Calculated properties

| Crystal | Space group | Theory | Bulk modulus [GPa] |
|---|---|---|---|
| Al$_{2}$CuSe$_{4}$ | I$\bar{4}$2m | r²SCAN | 44 |